Computed values

Sc2HfCo3 [P-3m1] by r²SCAN -> mean Bader basin volume (Sc) 10.5 Å³, mean Bader basin volume (Hf) 14.6 Å³, mean Bader basin volume (Co) 19.2 Å³